Computed values

[HSEsol] Sr5Sc12TeSe24 (P1, no. 1): calculated band gap = 1.6 eV